Calculated properties

GeBiSbSe4 in #160, nanosheet, 1 layer
functional: r²SCAN+rVV10
remark: doubtful
ionization energy: 5.89 eV

TiGe2O6 in #5
functional: LDA
remark: doubtful: it includes the strain energy of another functional's geometry
formation energy: -2.29 eV per atom

Al6SiGe in P-6m2
functional: PBE
lattice constant a: 5.687 Å
lattice constant c: 4.771 Å

Cu2InAlO4 (copper indium aluminum oxide) in #2, Ge-for-Al substitution, 1 in 4
functional: WC
remark: doubtful: it includes the strain energy of another functional's geometry
substitution energy: 4.66 eV

FeNi6Sb (iron nickel antimonide) in #123, neutral Sb-on-Fe antisite defect, 32-atom cell, from the pure elements
functional: PET-OMat-S (machine-learned potential)
formation energy: -0.05 eV

2H-WTe2, neutral Li interstitial defect, 24-atom cell
functional: rev-vdW-DF2
largest shift of a host atom: 0.157 Å

Ga2O3, (100) film, about 12 Å thick
functional: LDA
electron affinity: 5.40 eV

AgPb intermetallic in #221, (110) surface, 10.4 Å film
functional: PBE
surface energy: 0.40 J/m²